Experiment gives Al2O3 (phase not stated) an electron affinity of 1.92 eV. When a θ-aluminum oxide(1 0 0) slab in C2/m, no. 12 (17.3 Å thick film) is calculated with PBEsol+D3(BJ), the CBM depth below vacuum is 2.73 eV.
When a (11-20) slab of hafnium tungsten nitride (HfWN2) in P-6m2, no. 187 (8.7 Å thick film) is calculated with LDA, the average nearest-neighbour interatomic distance is 2.097 Å, the film thickness (nucleus to nucleus) is 7.413 Å and the separation of the closest pair of atoms is 1.985 Å.
We ran PBE+D3(BJ) on ZrSSe in R3m, no. 160 and found that its cell parameter a is 3.595 Å, its length of lattice vector c is 18.43 Å, its density is 4.885 g/cm3, its average nearest-neighbour interatomic distance is 2.613 Å and its mean interlayer spacing ⟨d⟩ is 6.143 Å.
We ran PBE on a tantalum atom occupying a niobium lattice site (TaNb) in anti-NiAs-type niobium nitride (x_Ta = 25%) and found that its average DOS within approximately ±0.4 eV of the Fermi level is 0.198 states/eV per atom.